amorphous HfO2 with 6.7 OH per nm², reaction [C4H7O2]* + Hf(NMe2)4 → NMe2* + [C4H7O2]Hf(NMe2)3* (Hf(NMe2)4 = tetrakis(dimethylamido)hafnium) at a full inhibitor layer of butanoic acid (bound by nPrCOOH + OH* → C4H7O2* + H2O; 5.0 per nm²), less one molecule per cell,, 1.19 nm² cell; optB88-vdW//r2SCAN+rVV10 (remark: not checked against measurements; a higher saddle may lie on the way; from a constrained structure, not a true saddle; one patch of a glass that a learned potential made); transition-state level, with the zero of energy at the separated reactants: 2.09 eV; activation barrier relative to the adsorbed state: 3.24 eV
α-cristobalite SiO2(101) surface with a single-silanol density of 4.9 nm⁻², MoCl5 adsorbed on a full inhibitor layer of (dimethylamino)trimethylsilane (bound by SiMe3(NMe2) + H* → SiC3H9* + C2H7N; 2.5 per nm²), less one molecule per cell,, 1.63 nm² cell, gas at 10 Pa; transition-state theory on r2SCAN+rVV10 (remark: not checked against measurements; with estimated vibrations); log10(equilibrium coverage) of the molecularly adsorbed species at 400 °C, as a fraction of sites and with reactions neglected: -7.8